Calculated properties

crystal	space group	theory	formation energy [eV/atom]
CaOPbSr₂	P4/mmm	DFT (r2SCAN)	-1.68
La₂NiS₆Sn	P1̄	r2SCAN+rVV10	-1.51
Ge₂Se₄Ta	P6₃/mmc	r2SCAN+rVV10	-0.52
CrO₆Sc₂Zn	C2/c	r2SCAN+U	-2.82
TiNbSn2	Pmm2	DFT (r2SCAN)	-0.24
Hf₂HgLi₄Mg₃O₁₀	C2	DFT (r2SCAN)	-2.67
GaLa₃P₄	Pmn2₁	r2SCAN+rVV10	-1.44
CsRb2As	Fm-3m	DFT (r2SCAN)	-0.40